Simulation summary

Crystal; Case; Functional; Remark; Result
Ru(C6H6)(chd) adsorbed on Ru(0001); chd: 1,3-cyclohexadiene; optB88-vdW//rev-vdW-DF2; the same calculation in rev-vdW-DF2 missed its lab check; "adsorption energy E_ads (negative = bound) -1.65 eV; energy of formation from Ru(s), CH4(g) and H2(g) 12.08 eV"
RhAl(110) slab with one In atom substituted at the Al site 2.2 Å below its Al/Rh-terminated surface; -; rev-vdW-DF2; -; "z(In) − z(top atoms of clean surface) -2.15 angstrom; distance of In from the ideal lattice position 0.03 angstrom; In–Rh nearest-neighbour distance 2.60 angstrom; In–Al nearest-neighbour distance 3.01 angstrom; Bader charge on In 0.60 e; maximum relaxation distance of any host atom 0.13 angstrom"